Computed values

Within optB88-vdW, triclinic C7H5Br2NO2 in #2 (uniaxially strained by -3% along [001]) is found to have a calculated smallest direct gap of 2.713 eV.
Ti3PtS4Te4 in P2/m (on the lattice of Hf3PtS4Te4) was studied in r²SCAN+rVV10 (remark: doubtful: the result may have an error that comes from the set-up or the analysis), where its mean distance from the Ti site to its first shell of neighbours equals 2.605 Å.